magnesium sulfide (MgS) (F$\bar{4}$3m), interstitial H atom | r2SCAN with HSE06 band edges | transition level (-1/+1) above E$_{v}$: 2.52 eV | transition level (-1/+1) below E$_{c}$: 2.00 eV
As2 Fe1 In1 O8 (101) surface (I$\bar{4}$m2), terminated by In over 2 O, from the bulk band edges | r2SCAN+U | E$_{vac}$ − E$_{VBM}$: 8.81 eV
Hg1 In4 P4 S1 (R3m), F substitutional on S, defect formation energy minimized over growth conditions | r2SCAN+rVV10 with HSE06 band edges (remark: further charges may be stable) | formation energy E$_{f}$ of the defect with charge +1 for a Fermi level at the top of the valence band: 0.10 eV | formation energy E$_{f}$ of the defect with charge -1 for a Fermi level at the top of the valence band: 2.38 eV
rubidium thallium iodide (Rb$_{3}$Tl$_{2}$I$_{5}$) (C2/m), Ba substitutional on Tl, defect formation energy minimized over growth conditions | r2SCAN+rVV10 with HSE06 band edges | formation energy E$_{f}$ of the defect with charge +1 for a Fermi level at the top of the valence band: -1.71 eV | formation energy E$_{f}$ of the defect with charge 0 for a Fermi level at the top of the valence band: 1.96 eV